Computed values

According to PBEsol, HfNiGe [P63mc] has a theoretical VBM–CBM gap of 0.00 eV. At the r²SCAN+D3(BJ) level, a (001)-oriented Sc2ZrN3 surface [Immm] (4.8 Å film) shows a theoretical VBM–CBM gap of 0.00 eV. At the r²SCAN+rVV10 level, InGaAl2P2As2 [Cm] shows a theoretical VBM–CBM gap of 1.26 eV. At the MS-PBEl level, the (010) surface of AlCu [P21/m] (10.0 Å film) shows a theoretical VBM–CBM gap of 0.00 eV. In the lab, bulk AlCu (body-centered orthorhombic) shows a band gap of 0 eV (metallic, no gap). According to HSE06+D3, HfZrTiS6 [Cm] has a theoretical VBM–CBM gap of 1.37 eV. At the HSE06 level, the (001) surface of Sr2VN3 [C2/c] (18.3 Å film) shows a theoretical VBM–CBM gap of 2.64 eV. At the HISS level, a (110)-oriented MgSc5Ni4 surface [P4/mmm] (8.9 Å film) shows a theoretical VBM–CBM gap of 0.00 eV. According to HSE06, a (100)-oriented LaAg2Zn2 surface [I4/mmm] (6.4 Å film) has a theoretical VBM–CBM gap of 0.00 eV. According to HSE06, In3Ag5 [Amm2] has a theoretical VBM–CBM gap of 0.00 eV. According to HSE06, a (100)-oriented MgNiP surface [P4/nmm] (5.6 Å film) has a theoretical VBM–CBM gap of 0.00 eV. At the HSE06 level, the (100) surface of Pd8Cu2In [C2/m] (19.8 Å film) shows a theoretical VBM–CBM gap of 0.00 eV. According to HSE06, the (010) surface of TiTe [Pnma] (11.0 Å film) has a theoretical VBM–CBM gap of 0.00 eV.